Crystal, Method, Remark, Reaction barrier measured from the adsorbed reactant [eV]
reaction cyclo[CCCHCHCH]* → CCHCHCHC* on Al/Rh-terminated RhAl(110), r2SCAN+rVV10//rev-vdW-DF2, the same calculation in rev-vdW-DF2 missed its lab check, 0.95